DFT results

Ga1 Li1 N4 Si2 (space group Pmn2_1, No. 31)
functional: hybrid DFT (HSE06)
E_form: -1.02 eV atom⁻¹

K4Fe13O21 (space group C2/m)
functional: r2SCAN+U
E_form: -1.70 eV atom⁻¹

Tl2PbTe2 (space group R-3m)
functional: hybrid DFT (HSE06)
computed minimum direct band gap: 1.02 eV

Ca1 Nb1 Sn5 Th2 (space group Cmcm, No. 63)
functional: DFT (r2SCAN)
E_form: -0.50 eV atom⁻¹